First-principles data

Compound; Symmetry; Method; Result
Ni-Pt-Zn compound Ni2Pt2Zn3; C2/m; r2SCAN; "number of 3d electrons per nickel atom in filled states 9.0; occupied Ni 3d band centre relative to EF -1.53 eV; number of 5d electrons per platinum atom in filled states 9.3; occupied Pt 5d band centre relative to EF -3.55 eV; number of 3d electrons per zinc atom in filled states 10; occupied Zn 3d band centre relative to EF -7.50 eV"
C20H30N4O10; P-1; r2SCAN+rVV10; "number of 2p electrons per nitrogen atom in filled states 3.0; nitrogen 2p band centre (filled states only, valence band top at zero) -5.37 eV"
Ca3Pt4In7; C2/m; r2SCAN; "number of 5d electrons per platinum atom in filled states 9.2; occupied Pt 5d band centre relative to EF -3.23 eV; number of 5s electrons per indium atom in filled states 1.2; occupied In 5s band centre relative to EF -5.84 eV; number of 5p electrons per indium atom in filled states 2.3; occupied In 5p band centre relative to EF -3.22 eV"
nickel zirconium telluride NiZr2Te4; Cm; r2SCAN+rVV10; "number of 5p electrons per tellurium atom in filled states 4.4; occupied Te 5p band centre relative to EF -3.44 eV"
cesium potassium thallium iodide CsK2TlI4; P2/m; r2SCAN+rVV10; "number of 6p electrons per thallium atom in filled states 0.9; number of 5p electrons per iodine atom in filled states 5.6; iodine 5p band centre (filled states only, valence band top at zero) -0.85 eV"
rubidium tin tungsten oxide Rb2SnW3O12; C2; r2SCAN; "number of 5d electrons per tungsten atom in filled states 3.1; tungsten 5d band centre (filled states only, valence band top at zero) -4.02 eV; number of 2p electrons per oxygen atom in filled states 4.9; oxygen 2p band centre (filled states only, valence band top at zero) -2.18 eV"
strontium platinum tin antimonide SrPt2SnSb; P21/m; r2SCAN; "number of 5s electrons per antimony atom in filled states 1.7; occupied Sb 5s band centre relative to EF -10.12 eV; number of 5p electrons per antimony atom in filled states 3.6; occupied Sb 5p band centre relative to EF -3.91 eV"
Hf3TaNi12; P4/mmm; r2SCAN; "number of 5d electrons per hafnium atom in filled states 3.2; occupied Hf 5d band centre relative to EF -4.10 eV; number of 5d electrons per tantalum atom in filled states 4.1; occupied Ta 5d band centre relative to EF -4.20 eV; number of 3d electrons per nickel atom in filled states 8.8; occupied Ni 3d band centre relative to EF -2.94 eV"
nickel palladium telluride Ni2PdTe4; Fd-3m; r2SCAN; "number of 3d electrons per nickel atom in filled states 8.8; occupied Ni 3d band centre relative to EF -2.61 eV; number of 4d electrons per palladium atom in filled states 9.3; occupied Pd 4d band centre relative to EF -3.20 eV; number of 5s electrons per tellurium atom in filled states 1.9; occupied Te 5s band centre relative to EF -12.03 eV"
Au-In-Ga compound Au8In3Ga2; C2/m; r2SCAN; "number of 5d electrons per gold atom in filled states 9.6; occupied Au 5d band centre relative to EF -4.70 eV; number of 5s electrons per indium atom in filled states 1.3; occupied In 5s band centre relative to EF -5.39 eV; number of 5p electrons per indium atom in filled states 2.0; occupied In 5p band centre relative to EF -3.87 eV"
rubidium permanganate (RbMnO4); Pnma; r2SCAN; "number of 4p electrons per rubidium atom in filled states 6.0; rubidium 4p band centre (filled states only, valence band top at zero) -7.73 eV; number of 3d electrons per manganese atom in filled states 4.7; manganese 3d band centre (filled states only, valence band top at zero) -4.08 eV; number of 2p electrons per oxygen atom in filled states 4.6; oxygen 2p band centre (filled states only, valence band top at zero) -1.90 eV"
lead monosulfide (PbS); P63/mmc; r2SCAN+rVV10; "number of 6s electrons per lead atom in filled states 1.9; lead 6s band centre (filled states only, valence band top at zero) -8.00 eV; number of 6p electrons per lead atom in filled states 1.5; number of 3p electrons per sulfur atom in filled states 4.7; sulfur 3p band centre (filled states only, valence band top at zero) -3.18 eV"
niobium zinc antimonide Nb5ZnSb2; I4/mcm; r2SCAN; "number of 5p electrons per antimony atom in filled states 3.4; occupied Sb 5p band centre relative to EF -4.28 eV"
TlSrIO6; P312; r2SCAN; "number of 2p electrons per oxygen atom in filled states 5.0; oxygen 2p band centre (filled states only, valence band top at zero) -2.15 eV"
rubidium lithium thallium fluoride RbLiTlF5; C2/c; r2SCAN; "number of 4p electrons per rubidium atom in filled states 6.0; rubidium 4p band centre (filled states only, valence band top at zero) -6.59 eV; number of 6s electrons per thallium atom in filled states 0.6; thallium 6s band centre (filled states only, valence band top at zero) -4.43 eV; number of 6p electrons per thallium atom in filled states 0.5; thallium 6p band centre (filled states only, valence band top at zero) -2.18 eV"
Pb6O(BO3)3F; Pbcm; r2SCAN; "number of 2p electrons per oxygen atom in filled states 4.9; oxygen 2p band centre (filled states only, valence band top at zero) -2.86 eV; number of 2p electrons per fluorine atom in filled states 5.6; fluorine 2p band centre (filled states only, valence band top at zero) -2.78 eV"